DFT results

Q: What does r²SCAN+rVV10 give for Hg3 S1 Se3 Tl2 (C2, #5)?
A: The mean atomic volume is 27.1 Å3/atom.

Task: estimate the r²SCAN+rVV10 result for TcBr₄ (technetium tetrabromide) (P2/c, #13).
Answer: mass per unit volume 4.82 g/cm^3, energy above the lowest-energy combination of other phases -150 meV atom⁻¹ and cohesive energy 3.08 eV atom⁻¹

Q: What does r²SCAN+rVV10 give for Pb3(CO3)2F2 (C2)?
A: The mean atomic volume is 13.4 Å3/atom.

Q: What does r²SCAN0 give for Cs2SrCl4 (I4/mmm)?
A: The theoretical electronic band gap is 7.26 eV.

Task: estimate the HSE06 result for CsTlSnTe3 (Cmcm).
Answer: theoretical electronic band gap 0.00 eV

Task: estimate the r2SCAN result for Th2Zr4H13 (Imm2).
Answer: magnetization M 0.00 μB/atom

Task: estimate the HSE06 result for KBiO2 (C2/c).
Answer: theoretical electronic band gap 2.62 eV

Q: What does r²SCAN+rVV10 give for KRuF₆ (potassium hexafluororuthenate(V)) (R3̄m, #166)?
A: The mass per unit volume is 3.69 g/cm^3, the energy above the lowest-energy combination of other phases is -156 meV atom⁻¹ and the cohesive energy is 4.02 eV atom⁻¹.